Simulation summary

* monoclinic AlSi2Te6 (space group #15): r2SCAN+rVV10 elastic constant (C11) 32.9 GPa, elastic constant (C12) 5.0 GPa, elastic constant (C13) 15.8 GPa, elastic constant (C22) 22.3 GPa, elastic constant (C23) 5.1 GPa, elastic constant (C33) 58.0 GPa
* orthorhombic Ti3NiPd2 (space group #65): r2SCAN meta-GGA plasma frequency 4.39 eV, rms Fermi velocity 3.39 ×10⁵ m/s, resistivity times mean free path 9.31 ×10⁻¹⁶ Ω m², lowest plasma frequency 4.17 eV, highest plasma frequency 4.66 eV, resistivity times mean free path along best axis 8.41 ×10⁻¹⁶ Ω m²
* YGa2Al (space group Cmcm): r2SCAN meta-GGA width of hyperbolic range 0.00 eV, mean interband ε2 from 800 to 2500 nm 48
* Co2PdRhSe6 (space group R3): r2SCAN meta-GGA site moments (Pd) 0.04 μB
* rhombohedral Ba3La3YTe8 (space group #166): r2SCAN+rVV10 electrons per atom (filled shells, Ba 5p) 6.0, band centre from the Fermi level (filled shells, Ba 5p) -14.57 eV, electrons per atom (filled shells, La 5d) 2.0, electrons per atom (filled shells, La 4f) 0.2, band centre from the Fermi level (filled shells, La 4f) -2.76 eV, electrons per atom (filled shells, Y 4d) 1.8
* NiVSe2 (space group P21/m): r2SCAN meta-GGA energy of formation -0.66 eV/atom
* rhombohedral Sr2ScNi9 (space group #166): r2SCAN meta-GGA resistivity times mean free path along worst axis 26.4 ×10⁻¹⁶ Ω m², spin polarisation of current 0.0 %
* C12H30IN6NaO6 (space group R-3): r2SCAN+rVV10 gap slope with pressure 115 meV/GPa, calculated gap slope with log volume -1.86 eV, calculated least direct gap slope with log volume -1.86 eV, hydrostatic bulk modulus 16.1 GPa